Computed values

Crystal  Space group  Case  Functional  Remark  Result
MgHf4In5  P4/mmm  -  DFT (PBEsol)  -  formation energy from the elements -0.19 eV per atom
AlMg<sub>2</sub>S<sub>8</sub>Ti<sub>3</sub>  R-3m  neutral magnesium antisite on the titanium site, pure-element reservoirs, 28-atom supercell  HSE06 hybrid DFT  doubtful: it includes the strain energy of another functional's geometry  formation energy E<sub>f</sub> 1.44 eV
Se<sub>3</sub>TeZr<sub>2</sub>  Cc  2D form, 2L  r2SCAN+D3(BJ)  -  electron affinity 5.13 eV
CuO  P42/mmc  -  LDA+U+SOC  -  electronic density of states near the Fermi level (within about 0.4 eV) 0.508 states/eV per atom
Al<sub>2</sub>NbTa<sub>2</sub>(101) slab  P4/mbm  12.4 Å thin film  r2SCAN+SOC  -  electronic density of states near the Fermi level (within about 0.2 eV) 0.481 states/eV per atom
Fe<sub>3</sub>MnNi<sub>8</sub>  F222  iron-site molybdenum (next to 12 Ni), 1 out of 9  DFT (PBEsol)  -  electronic density of states near the Fermi level (within about 0.4 eV) 1.098 states/eV per atom; spin polarisation near the Fermi level -23.71 %; total spin magnetic moment of the cell 41.63 Bohr magnetons; maximum site-projected spin moment 2.805 Bohr magnetons
dittmarite-type H<sub>2</sub>KNiO<sub>5</sub>P  -  -  r2SCAN meta-GGA  -  m<sub>h</sub>* (harmonic average over directions) 2.170 m0; maximum site-projected spin moment 1.707 Bohr magnetons
Al<sub>3</sub>CuRu  I4mm  -  DFT (PBEsol)  -  formation energy from the elements -0.42 eV per atom